RaPbCl6 (R-3) | PET-MAD-S 1.6 (machine-learned potential) | frequency of the lowest Γ-point optical mode (negative values denote imaginary frequencies): 25.29 cm⁻¹